Computed values

## monoclinic BaSr<sub>3</sub>Pt<sub>4</sub>In<sub>8</sub> (space group #8)
r2SCAN results
remark: doubtful: it includes the strain energy of another functional's geometry
energy of formation: -0.78 eV/atom

## orthorhombic Cr<sub>3</sub>Pt<sub>2</sub>Au<sub>3</sub> (space group #65)
r2SCAN results
remark: not the ground state
energy of formation: -0.10 eV/atom